Simulation summary

Task: estimate the HSE06 result for bismuth orthoborate [P2₁/c].
Answer: calculated E_g^dir 4.43 eV

Task: estimate the HSE06+D3 result for ThS2Cl2 [C2/m].
Answer: calculated E_g^dir 2.95 eV, mass per unit volume 4.53 g/cc and decomposition energy (negative if stable) 78 meV per atom

Q: What does HSE06 give for LiNbOCl4 [C2]?
A: The calculated E_g^dir is 3.74 eV.

Task: estimate the HSE06 result for Ba2CdAs2 [Ibam].
Answer: calculated E_g^dir 1.44 eV

Q: What does HSE06 give for HgCd₂Br₄Cl₂ [R3̄m]?
A: The calculated E_g^dir is 3.15 eV.

Task: estimate the HSE06 result for CsCaHfF₇ [Pbcm].
Answer: calculated E_g^dir 8.67 eV

Q: What does HSE06 give for potassium antimony hexafluoride [R3̄]?
A: The calculated E_g^dir is 7.67 eV.

Task: estimate the HSE06 result for LiSb3O8 [Cmmm].
Answer: calculated E_g^dir 2.78 eV

Q: What does r2SCAN give for KNaGdTaO₅ [P4/nmm]?
A: The calculated E_g^dir is 3.72 eV.

Q: What does HSE06 give for Li₂PbCl₆ [R3̄]?
A: The calculated E_g^dir is 2.95 eV.

Q: What does HSE06 give for double perovskite LiBa₂ReO₆?
A: The calculated E_g^dir is 3.30 eV.

Task: estimate the HSE06 result for B₂AsP [Pna2₁].
Answer: calculated E_g^dir 1.82 eV

Q: What does HSE06 give for CsAuH₂ [P4/mmm]?
A: The calculated E_g^dir is 3.68 eV.

Q: What does r2SCAN give for YTiO₂N [Cc]?
A: The calculated E_g^dir is 2.28 eV.

Task: estimate the HSE06 result for TlScF₆ [R3̄].
Answer: calculated E_g^dir 6.23 eV

Q: What does HSE06 give for KNbO₂ [P6₃/mmc]?
A: The calculated E_g^dir is 2.27 eV.